Computed values

PBEsol predicts that AgAu3Sb4Te4 [Cm] has a mean distance from Ag to its 7 nearest neighbours of 2.893 Å and a mean distance from Au to its 7 nearest neighbours of 2.888 Å.